We ran r²SCAN on Cl<sub>Si</sub> in Rh<sub>2</sub>Si (space group Pnma) (remark: not checked against measurements) and found that its formation energy relative to that of Cl's most stable site (extreme Rh-rich limit, where a native defect costs no energy) is 0.00 eV, its formation energy relative to that of Cl's most stable site (extreme Si-rich limit, where a native defect costs no energy) is 1.88 eV and its formation energy relative to that of Cl's most stable site (chemical potentials midway between their two extremes) is 0.00 eV.
When chlorine displaced off-center from the aluminum lattice site in vanadium trialuminide (space group I4/mmm) (the 4d Al site, D022 structure) is calculated with RPBE (remark: not checked against measurements; it's magnetic in only some functionals), the formation energy relative to that of Cl's most stable site (extreme Al-rich limit, where a native defect costs no energy) is 2.28 eV, the formation energy relative to that of Cl's most stable site (extreme V-rich limit, where a native defect costs no energy) is 0.12 eV and the formation energy relative to that of Cl's most stable site (chemical potentials midway between their two extremes) is 0.89 eV.
When chlorine displaced off-center from the zirconium lattice site in Al<sub>3</sub>Zr<sub>4</sub> (space group P6/mmm) (the 2d Zr site) is calculated with r²SCAN (remark: not checked against measurements), the formation energy relative to that of Cl's most stable site (extreme Zr-rich limit, where a native defect costs no energy) is 2.54 eV, the formation energy relative to that of Cl's most stable site (extreme Al-rich limit, where a native defect costs no energy) is 0.60 eV and the formation energy relative to that of Cl's most stable site (chemical potentials midway between their two extremes) is 0.98 eV.
We ran r²SCAN on Cl<sub>Si</sub> in dizirconium silicide (space group I4/mcm) (remark: not checked against measurements) and found that its formation energy relative to that of Cl's most stable site (extreme Zr-rich limit, where a native defect costs no energy) is 0.00 eV, its formation energy relative to that of Cl's most stable site (extreme Si-rich limit, where a native defect costs no energy) is 0.61 eV and its formation energy relative to that of Cl's most stable site (chemical potentials midway between their two extremes) is 0.00 eV.
We ran r²SCAN on Cl<sub>i</sub> in NiAl<sub>3</sub> (space group Pnma) (remark: not checked against measurements; a host atom left its site as it relaxed) and found that its formation energy relative to that of Cl's most stable site (extreme Al-rich limit, where a native defect costs no energy) is 1.46 eV, its formation energy relative to that of Cl's most stable site (extreme Ni-rich limit, where a native defect costs no energy) is 1.44 eV and its formation energy relative to that of Cl's most stable site (chemical potentials midway between their two extremes) is 1.11 eV.
We ran r²SCAN on chlorine incorporated on the aluminum sublattice in PdAl (space group #198) (remark: not checked against measurements) and found that its formation energy relative to that of Cl's most stable site (extreme Pd-rich limit, where a native defect costs no energy) is 0.00 eV, its formation energy relative to that of Cl's most stable site (extreme Al-rich limit, where a native defect costs no energy) is 1.31 eV and its formation energy relative to that of Cl's most stable site (chemical potentials midway between their two extremes) is 0.00 eV.
We ran r²SCAN on chlorine displaced off-center from the tungsten lattice site in tungsten disilicide (space group I4/mmm) (remark: not checked against measurements) and found that its formation energy relative to that of Cl's most stable site (extreme W-rich limit, where a native defect costs no energy) is 5.79 eV, its formation energy relative to that of Cl's most stable site (extreme Si-rich limit, where a native defect costs no energy) is 0.00 eV and its formation energy relative to that of Cl's most stable site (chemical potentials midway between their two extremes) is 1.66 eV.
We ran r²SCAN on interstitial Cl in ZrSi (space group Cmcm) (remark: not checked against measurements) and found that its formation energy relative to that of Cl's most stable site (extreme Zr-rich limit, where a native defect costs no energy) is 4.89 eV, its formation energy relative to that of Cl's most stable site (extreme Si-rich limit, where a native defect costs no energy) is 2.38 eV and its formation energy relative to that of Cl's most stable site (chemical potentials midway between their two extremes) is 2.94 eV.
We ran RPBE on Cl<sub>Si</sub> in pentamolybdenum trisilicide (space group I4/mcm) (the 8h Si site) (remark: not checked against measurements) and found that its formation energy relative to that of Cl's most stable site (extreme Mo-rich limit, where a native defect costs no energy) is 0.00 eV, its formation energy relative to that of Cl's most stable site (extreme Si-rich limit, where a native defect costs no energy) is 1.61 eV and its formation energy relative to that of Cl's most stable site (chemical potentials midway between their two extremes) is 0.32 eV.
When Cl<sub>i</sub> in gold (space group Fm-3m) is calculated with r²SCAN (remark: not checked against measurements; may not be converged with the cell's size), the formation energy relative to that of Cl's most stable site is 1.80 eV.
We ran PBEsol on chlorine incorporated on the rhodium sublattice in rhodium aluminide (space group Pm-3m, No. 221) (remark: not checked against measurements) and found that its formation energy relative to that of Cl's most stable site (extreme Rh-rich limit, where a native defect costs no energy) is 1.98 eV, its formation energy relative to that of Cl's most stable site (extreme Al-rich limit, where a native defect costs no energy) is 0.00 eV and its formation energy relative to that of Cl's most stable site (chemical potentials midway between their two extremes) is 0.14 eV.
When Cl<sub>i</sub> in ruthenium (space group P6<sub>3</sub>/mmc) is calculated with PBEsol (remark: not checked against measurements), the formation energy relative to that of Cl's most stable site is 2.96 eV.
When Cl<sub>i</sub> in dinickel silicide (space group Pnma) is calculated with r²SCAN (remark: not checked against measurements), the formation energy relative to that of Cl's most stable site (extreme Ni-rich limit, where a native defect costs no energy) is 3.78 eV, the formation energy relative to that of Cl's most stable site (extreme Si-rich limit, where a native defect costs no energy) is 2.11 eV and the formation energy relative to that of Cl's most stable site (chemical potentials midway between their two extremes) is 2.66 eV.
We ran RPBE on off-center Cl on Al's site in Al3Ta (space group I4/mmm) (the 4d Al site, D022 structure) (remark: not checked against measurements) and found that its formation energy relative to that of Cl's most stable site (extreme Al-rich limit, where a native defect costs no energy) is 2.78 eV, its formation energy relative to that of Cl's most stable site (extreme Ta-rich limit, where a native defect costs no energy) is 0.29 eV and its formation energy relative to that of Cl's most stable site (chemical potentials midway between their two extremes) is 1.43 eV.
When chlorine displaced off-center from the copper lattice site in AlCu (space group C2/m) (the 4i Cu site whose nearest neighbor is Al at 2.38 Å, cell with β = 125°) is calculated with RPBE (remark: not checked against measurements; a host atom left its site as it relaxed), the formation energy relative to that of Cl's most stable site (extreme Cu-rich limit, where a native defect costs no energy) is 0.14 eV, the formation energy relative to that of Cl's most stable site (extreme Al-rich limit, where a native defect costs no energy) is 0.00 eV and the formation energy relative to that of Cl's most stable site (chemical potentials midway between their two extremes) is 0.00 eV.
When Cl<sub>Si</sub> in hafnium disilicide (space group Cmcm) (the 4c Si site whose nearest neighbor is Si at 2.58 Å) is calculated with PBEsol (remark: not checked against measurements), the formation energy relative to that of Cl's most stable site (extreme Hf-rich limit, where a native defect costs no energy) is 0.04 eV, the formation energy relative to that of Cl's most stable site (extreme Si-rich limit, where a native defect costs no energy) is 0.04 eV and the formation energy relative to that of Cl's most stable site (chemical potentials midway between their two extremes) is 0.04 eV.
We ran RPBE on a Cl-for-Al substitution in titanium trialuminide (Al3Ti) (space group I4/mmm, No. 139) (Al(4d) site in the D0_22 phase) (remark: not checked against measurements) and found that its formation energy relative to that of Cl's most stable site (extreme Al-rich limit, where a native defect costs no energy) is 0.95 eV, its formation energy relative to that of Cl's most stable site (extreme Ti-rich limit, where a native defect costs no energy) is 0.40 eV and its formation energy relative to that of Cl's most stable site (chemical potentials midway between their two extremes) is 0.40 eV.
We ran r²SCAN on off-center Cl on Al's site in HfAl (space group Cmcm) (remark: not checked against measurements) and found that its formation energy relative to that of Cl's most stable site (extreme Hf-rich limit, where a native defect costs no energy) is 0.00 eV, its formation energy relative to that of Cl's most stable site (extreme Al-rich limit, where a native defect costs no energy) is 0.00 eV and its formation energy relative to that of Cl's most stable site (chemical potentials midway between their two extremes) is 0.00 eV.